Calculated properties

Within DFT (r2SCAN), B₁₂Mg₂Nb₃Y₂ in R3m is found to have a mean atomic volume of 10.7 Å^3/atom.
Within DFT (r2SCAN), AlF₉Sc₂ in P-3m1 is found to have a mean atomic volume of 14.7 Å^3/atom.